First-principles data

Calculations on a neutral silicon antisite on the carbon site (next to 1 Si and 3 Ti) in C₃Si₂Ti [P3m1, trigonal] (54-atom cell, from the pure elements) with HSE06 (remark: doubtful: it includes the strain energy of another functional's geometry) yield an E_f of 4.08 eV.

With r2SCAN, we obtain for the (001) facet of perovskite O₃VY [Pnma, orthorhombic] (10.4 Å film) an E_surf of 1.64 J/m2.

With PBEsol, we obtain for CoIr₂PtSr₄ [Pm, monoclinic] a mean atomic volume of 31.2 Å³/atom.

Calculations on a neutral H interstitial in Tl3OAt [P63/mmc] (30-atom cell, from the pure elements) with LDA (remark: doubtful: it includes the strain energy of another functional's geometry) yield an E_f of 1.71 eV.

With LDA, we obtain for the (100) facet of AlBInP₃ [Pmn2₁, orthorhombic] (11.1 Å film) (remark: doubtful: it includes the strain energy of another functional's geometry) an E_surf of 0.79 J/m2.

With PBEsol, we obtain for a neutral palladium antisite on the tin site (4-fold site) in Ba₂Pd₄Sn₃Sr [P4̄m2, tetragonal] (30-atom cell) an average outward relaxation of the first-neighbor shell around the defect of 0.273 Å and a displacement d_max of the most displaced host atom of 0.281 Å.

Calculations on the (112̄0) facet of BaCa₆ [R3̄, rhombohedral] (8.2 Å film) with r2SCAN yield a work function of 2.69 eV.

Calculations on hafnium replacing zirconium in MnV₃Zr₂ [R3̄m, rhombohedral] (1 in 8) with PBEsol yield an electronic density of states near the Fermi level (within about 0.4 eV) of 1.135 states/eV per atom.

Calculations on the (11-20) surface of TiNb3CN3 [R3m] (4.6 Å film) with HSE06 yield a calculated band-gap energy of 0.00 eV.

Calculations on F₆Mg₂Sr [P3̄1m, trigonal] with PET-MAD-S 1.6+D3(BJ) (machine-learned potential) (remark: without LO-TO splitting) yield a highest optical phonon frequency at Γ of 486 cm^-1.

Calculations on a neutral nitrogen monovacancy in ClN₂Sr₂ [C2/c, monoclinic] (30-atom cell, from the pure elements) with PET-OMat-S (machine-learned potential) yield an E_f of 0.50 eV.

With DD-r2SCANH, we obtain for a neutral cesium monovacancy in ordered Cs₀.₅K₁.₅CuP [Pm, monoclinic] (32-atom cell) a calculated widest DOS gap near the Fermi level E_F of 1.461 eV, a calculated ε(lowest unoccupied) − ε(highest occupied) of 0.248 eV, a net spin magnetization integrated over the cell of 1 μB and a largest single-site spin moment (m_max) of 0.159 μB.